{"formula": "InGe2Te3", "sg": "Immm", "xc": "PET-OMat-S (machine-learned potential)", "E_f [eV per atom]": -0.2}
{"formula": "Ta4AlSn", "sg": "I422", "xc": "MACE-MPA-0 (machine-learned potential)", "E_f [eV per atom]": 0.0}